First-principles data

Compound & System & Functional & Remark & Bader charge of Ru (ground state) [e] & Bader charge of Ru (with the core hole, counting its charge) [e] & Adsorbate's gain of Bader electrons with the core hole (which overstates the charge transfer) \\
\hline
bare Mo(110) & Ru atom (bonded to 4 O) of intact adsorbed RuO4, coverage 0.89 per nm² & r²SCAN on r²SCAN+rVV10 geometries & partly dissociated, with a bond stretched by over 18%; at best metastable, as a reacted form is lower & 1.38 & 1.01 & 1.10 \\